Within DFT-r2SCAN, Heusler Ni2HfAl (Fm-3m) is found to have a magnetic moment of 0.00 μB/atom. Within DFT-r2SCAN, BiLa3O6 (P21/m) (partner: Pd(001), face: (0 0 1)) is found to have a r²SCAN adhesion energy per unit area on palladium (001) of 1.04 J m-2, an adhesion-to-cohesion ratio for contact with palladium (001) at the r²SCAN level of 0.30 and a r²SCAN-calculated excess energy per unit area of the interface with Pd(001) of 1.50 J m-2. Within r2SCAN+rVV10, Cr (110) on SrO (001) is found to have an interfacial separation of 2.72 angstrom. Within r2SCAN+rVV10, cubic SrTiO3 (110) on a tetragonal Bi2O2Se (103) substrate is found to have a separation work of 1.18 J m-2, a minimum interfacial distance of 1.87 angstrom and an interfacial dipole of -0.0509 eV. Within r2SCAN+rVV10, TiO2 (100) [P42/mnm] on a tetragonal NbO2 (100) substrate is found to have a separation work of 1.13 J m-2, a minimum interfacial distance of 1.97 angstrom and an interfacial dipole of 1.39 eV. Within r2SCAN+rVV10 with HSE06 band edges, Fm-3m Pd(100) on Fd-3m C(100) (remark: this method failed a lab check: a barrier's change between two metals on one substrate) is found to have an Ec − EF at the interface of 4.27 eV and an EF − Ev at the interface of 1.03 eV. When Pd on C (diamond) is measured, the Schottky barrier for holes is -0.27 eV (hydrogen-terminated surface). P63/mmc Dy(0001) on Fm-3m DyH2(111) was studied in r2SCAN+rVV10, where its separation work equals 2.07 J m-2, its minimum interfacial distance equals 2.23 angstrom and its work function of Dy minus that of DyH2 equals 0.375 eV. cubic V3Sn (111) on a hexagonal CdS (10-10) substrate, coincidence cell 2 was studied in r2SCAN+rVV10 (remark: this method failed a lab check: work of separation), where its separation work equals 2.27 J m-2.